compound & system & theory & remark & result \\
\hline
bare Rh(100) following hydrogen adsorption, 3.5 × 10¹⁴ cm⁻² H added & reaction H(g) → H(surface), lateral cell area of 1.15 nm² & RPBE//r²SCAN+rVV10 & r2SCAN+rVV10 missed its lab check & mean reaction energy (from zero up to this coverage) -2.65 eV \\
4H-SiC(000-1) surface with every top C atom bearing one H, once 4.1 HF/nm² have been adsorbed & reaction HF(g) → HF(surface, split or whole), lateral cell area of 0.98 nm² & r²SCAN+rVV10 & this method missed its lab check on metals; a rebuilt layer, which a real surface needn't reach; on the hexagonally stacked one of this polytype's two terraces & mean reaction energy (from zero up to this coverage) -1.24 eV; mean reaction energy (from 3.1 per nm² up to this coverage) -0.93 eV \\
partially Br-substituted Ge(110):H (one H per top Ge atom, 2.2 H nm⁻² exchanged for Br) & reaction H(surface) + HBr(g) → Br(surface) + H2(g), lateral cell area of 1.36 nm² & HSE06//r²SCAN+rVV10 & r2SCAN+rVV10 missed its lab check on metals & mean reaction energy (from zero up to this coverage) -0.66 eV; mean reaction energy (from 0.7 per nm² up to this coverage) -0.65 eV \\